[r2SCAN+SOC] (001)-oriented Pt8Sn surface (space group I4/mmm, No. 139), d_slab = 4.0 Å: calculated Eg = 0.00 eV
[PBEsol] (100)-oriented HfCu4Zn4 surface (space group I4/mmm, No. 139), d_slab = 4.2 Å: calculated Eg = 0.00 eV
[vdW-DF-C09] KOsF6 (space group R-3), (11-20) surface, 7.5 Å film: calculated Eg = 1.12 eV
[SCAN] RbLiSnCl6 (space group P312): calculated Eg = 3.61 eV
[PBEsol] RhPdAs, (10-10) film, roughly 11 angstroms thick, using the ordered phase's crystallographic axes: calculated Eg = 0.00 eV
[r²SCAN] Ti3CuAg2Al9 (space group R3, No. 146): calculated Eg = 0.00 eV
[HSE06] (100)-oriented La6ZnIn surface (space group I4/mmm, No. 139), d_slab = 10.6 Å: calculated Eg = 0.00 eV
[evGW0@r2SCAN] BaAuFeF6 (space group C2, No. 5): calculated Eg = 4.60 eV
[HISS] CoPd4Ni3 (space group P3m1, No. 156): calculated Eg = 0.00 eV
[HSE06] La3Al4Ge2 (space group C2/m, No. 12): calculated Eg = 0.00 eV
[HSE06] (111)-oriented WIr3 surface (space group Pm-3m, No. 221), d_slab = 4.5 Å: calculated Eg = 0.00 eV
[HSE06] (100)-oriented Au3Sn4 surface (space group C2/m, No. 12), d_slab = 3.8 Å: calculated Eg = 0.00 eV